First-principles data

Calculations on h-WO3 (space group P6/mmm) with SOGGA (remark: doubtful) yield a hole mass (harmonic mean over directions) of 1.854 m_e. With r²SCAN, we obtain for VCs3O4 (space group Imm2) (remark: doubtful) a hole mass (harmonic mean over directions) of 4.494 m_e. With AK13, we obtain for AlS (space group Cmcm) (on the lattice of GaS) a hole mass (harmonic mean over directions) of 0.895 m_e. With r²SCAN, we obtain for HgLi2SiS2Se2 (space group Fmm2) (remark: doubtful) a hole mass (harmonic mean over directions) of 1.049 m_e. With r²SCAN, we obtain for SnZrPb2O6 (space group Pmm2) (remark: doubtful) a hole mass (harmonic mean over directions) of 1.044 m_e. Calculations on Ga3Al2P4As (space group R3m) (+1.5% biaxial strain in the (0001) plane) with PBEsol yield a hole mass (harmonic mean over directions) of 0.228 m_e, an energy relative to the unstrained cell of 5.098 meV/atom and a mean in-plane stress, positive in tension of 2.661 GPa. Calculations on Cs2GeClBr3 (space group Immm) with SCAN yield a hole mass (harmonic mean over directions) of 0.212 m_e. With r2SCAN+D3(BJ), we obtain for PtSn2HfS8 (space group P2/m) a hole mass (harmonic mean over directions) of 1.148 m_e. Calculations on Cd2PbK2Te4 (space group C2/m) with r²SCAN yield a hole mass (harmonic mean over directions) of 0.595 m_e. Calculations on TaAgO3 (space group Pm-3m) with LDA yield a hole mass (harmonic mean over directions) of 1.576 m_e, a shear modulus (Hill average) of 95.37 GPa, a Young's modulus (Hill average) of 252.8 GPa, an elastic constant C11 of 494.7 GPa and an elastic constant C12 of 113.8 GPa. Calculations on ordered Cd0.8Zn0.2Se (space group I-4) with r²SCAN yield a hole mass (harmonic mean over directions) of 0.239 m_e. With PBEsol, we obtain for LiCdInTe2Se (space group P1) (P1 order with 56% unlike pairs) (remark: doubtful) a hole mass (harmonic mean over directions) of 0.305 m_e.